DFT results

Formula & Symmetry & Theory & Result \\
\hline
Ti3CTe3 & P21/m & r2SCAN+rVV10 & bare intraband plasma frequency ħω_p 2.12 eV; minimum unscreened ħω_p over polarizations 0.56 eV; first (lowest) plasmon energy 18.71 eV; α_s (opaque sample) 53 %; T_lum (film thickness 10 nm) 33 %; hyperbolic window width 0.31 eV \\
fcc yttrium & Fm-3m & DFT (r2SCAN) & bare intraband plasma frequency ħω_p 4.09 eV; first (lowest) plasmon energy 6.07 eV; localised surface plasmon Q factor (−ε_1/ε_2) for 633 nm light 0.24; α_s (opaque sample) 41 %; T_lum (film thickness 10 nm) 29 %; mean ε2 over 800–2500 nm (interband only, no Drude term) 27 \\
tetragonal RuAgZn & P4/nmm & DFT (r2SCAN) & bare intraband plasma frequency ħω_p 5.05 eV; minimum unscreened ħω_p over polarizations 2.85 eV; first (lowest) plasmon energy 11.53 eV; localised surface plasmon Q factor (−ε_1/ε_2) for 633 nm light 0.44; α_s (opaque sample) 34 %; T_lum (film thickness 10 nm) 17 % \\
rhombohedral Ti2In2C & R-3m & DFT (r2SCAN) & bare intraband plasma frequency ħω_p 4.45 eV; minimum unscreened ħω_p over polarizations 2.17 eV; first (lowest) plasmon energy 13.06 eV; α_s (opaque sample) 43 %; T_lum (film thickness 10 nm) 20 %; hyperbolic window width 0.00 eV \\